Simulation summary

thermal ALD of RuAl on Al-terminated RuAl(100) using Ru(CO)₅, Al(CH₃)₂Cl and H₂ in sequence, doses: 10 Pa for 2 s then 100 Pa for 10 s then 100 Pa for 10 s, with 5 s purges; a mean-field microkinetic model on r²SCAN+rVV10//rev-vdW-DF2 (worse than guessing on published processes) (remark: this model missed its lab check; growth from the precursor alone may be false; the model has no sink for the precursor's carbon, so any that stays limits growth; no growth of RuAl, with solid C favoured; that may be false, as this functional puts deposition too far uphill); net Al growth per cycle (100 °C) 0.00 atoms/nm²; net Ru growth per cycle (100 °C) 0.00 atoms/nm²
thermal ALD of Al₃Ti on Al-terminated Al₃Ti(110) using TiF₄, Al(CH₃)₃ and H₂ in sequence, doses: 10 Pa for 2 s then 100 Pa for 10 s then 100 Pa for 10 s, with 5 s purges; a mean-field microkinetic model on rev-vdW-DF2 (worse than guessing on published processes) (remark: this model missed its lab check; saturation is unsure, as dense layers rebuild the surface; no growth of Al3Ti, with solid TiC favoured; that may be false, as this functional puts deposition too far uphill; the outcome rests on a by-product's vapour pressure, which is very unsure); net Al growth per cycle (300 °C) 0.14 atoms/nm²; net Ti growth per cycle (300 °C) 0.13 atoms/nm²
thermal ALD of RhAl on Al/Rh-terminated RhAl(110) from Rh(CH2CHCH2)3, then Al(CH3)3, doses: 10 Pa for 2 s then 100 Pa for 10 s, with 5 s purges; a mean-field microkinetic model on RPBE//rev-vdW-DF2 (worse than guessing on published processes) (remark: this model missed its lab check; the model has no sink for the precursor's carbon, so any that stays limits growth; no growth of RhAl, with solid C favoured; that may be false, as this functional puts deposition too far uphill); net Al growth per cycle (100 °C) 0.00 atoms/nm²; net Rh growth per cycle (100 °C) 0.00 atoms/nm²; net Al growth per cycle (200 °C) 0.00 atoms/nm²; net Rh growth per cycle (200 °C) 0.00 atoms/nm²
thermal ALD of CoAl on Al/Co-terminated CoAl(110) from CoCp2, then AlCl3, then H2, doses: 10 Pa for 2 s then 100 Pa for 10 s then 100 Pa for 10 s, with 5 s purges; a mean-field microkinetic model on r²SCAN+rVV10//rev-vdW-DF2 (worse than guessing on published processes) (remark: this model missed its lab check; the model has no sink for the precursor's carbon, so any that stays limits growth; the slab's lower magnetic state isn't used; self-limited growth, off the film's composition; not yet steady); net Al growth per cycle (300 °C) 0.00 atoms/nm²; net Co growth per cycle (300 °C) 0.30 atoms/nm²
thermal ALD of IrAl on Al/Ir-terminated IrAl(110) from Ir(acac)3, then Al(N(CH3)2)3, then H2, doses: 10 Pa for 2 s then 100 Pa for 10 s then 100 Pa for 10 s, with 5 s purges, acac: acetylacetonate; a mean-field microkinetic model on optB88-vdW//rev-vdW-DF2 (worse than guessing on published processes) (remark: this model missed its lab check; the model has no sink for the precursor's carbon, so any that stays limits growth; the cycles deposit an excess of the co-reactant's metal, with solid Al4C3 favoured); net Al growth per cycle (400 °C) 2.2 atoms/nm²; net Ir growth per cycle (400 °C) 0.083 atoms/nm²
thermal ALD of NiAl on Al/Ni-terminated NiAl(110) from Ni(iPr-dad)2, then Al(C2H5)3, doses: 10 Pa for 2 s then 100 Pa for 10 s, with 5 s purges, iPr-dad: 1,4-diisopropyl-1,4-diazabutadiene; a mean-field microkinetic model on optB88-vdW//rev-vdW-DF2 (worse than guessing on published processes) (remark: this model missed its lab check; the model has no sink for the precursor's carbon, so any that stays limits growth; no growth of NiAl, with solid AlN favoured; that may be false, as this functional puts deposition too far uphill; not yet steady); net Al growth per cycle (300 °C) 0.00 atoms/nm²; net Ni growth per cycle (300 °C) 0.00 atoms/nm²; net Al growth per cycle (400 °C) 0.10 atoms/nm²; net Ni growth per cycle (400 °C) 0.00 atoms/nm²
thermal ALD of Al3Ta on Al-terminated Al3Ta(110) from Ta(N(CH3)2)5, then Al(N(CH3)2)3, then H2, doses: 10 Pa for 2 s then 100 Pa for 10 s then 100 Pa for 10 s, with 5 s purges; a mean-field microkinetic model on RPBE//rev-vdW-DF2 (worse than guessing on published processes) (remark: this model missed its lab check; the model has no sink for the precursor's carbon, so any that stays limits growth; no growth of Al3Ta, with solid AlN favoured; that may be false, as this functional puts deposition too far uphill); net Al growth per cycle (100 °C) 0.00 atoms/nm²; net Ta growth per cycle (100 °C) 0.00 atoms/nm²
thermal ALD of TiAl on Al-terminated γ-TiAl(110) from TiCl4, then Al(CH3)3, then H2, doses: 10 Pa for 2 s then 100 Pa for 10 s then 100 Pa for 10 s, with 5 s purges; a mean-field microkinetic model on rev-vdW-DF2 (worse than guessing on published processes) (remark: this model missed its lab check; saturation is unsure, as dense layers rebuild the surface; no growth of TiAl, with solid TiC favoured; that may be false, as this functional puts deposition too far uphill; not yet steady); net Al growth per cycle (100 °C) 0.00 atoms/nm²; net Ti growth per cycle (100 °C) 0.00 atoms/nm²; net Al growth per cycle (300 °C) 0.025 atoms/nm²; net Ti growth per cycle (300 °C) 0.00 atoms/nm²
thermal ALD of Al3Sc on Al/Sc-terminated Al3Sc(111) from ScCp2Cl, then AlH3(N(CH3)3), doses: 10 Pa for 2 s then 100 Pa for 10 s, with 5 s purges; a mean-field microkinetic model on r²SCAN+rVV10//rev-vdW-DF2 (worse than guessing on published processes) (remark: this model missed its lab check; the model has no sink for the precursor's carbon, so any that stays limits growth; some by-products' volatility is assumed; saturation is unsure, as dense layers rebuild the surface; the cycles deposit an excess of the co-reactant's metal; the co-reactant alone keeps depositing its own metal); net Al growth per cycle (100 °C) 64000 atoms/nm²; net Sc growth per cycle (100 °C) 0.00 atoms/nm²
thermal ALD of CuAl2 on Al-terminated θ-CuAl2(001) from Cu(hfac)2, then Al(N(CH3)2)3, then H2, doses: 10 Pa for 2 s then 100 Pa for 10 s then 100 Pa for 10 s, with 5 s purges, hfac: hexafluoroacetylacetonate; a mean-field microkinetic model on optB88-vdW//rev-vdW-DF2 (worse than guessing on published processes) (remark: this model missed its lab check; the precursor already loosens a ligand as it lands; the model has no sink for the precursor's carbon, so any that stays limits growth; saturation is unsure, as dense layers rebuild the surface; no growth of CuAl2, with solid C favoured; that may be false, as this functional puts deposition too far uphill; not yet steady); net Al growth per cycle (200 °C) -0.020 atoms/nm²; net Cu growth per cycle (200 °C) -0.0069 atoms/nm²; net Al growth per cycle (300 °C) -0.0074 atoms/nm²; net Cu growth per cycle (300 °C) 0.00 atoms/nm²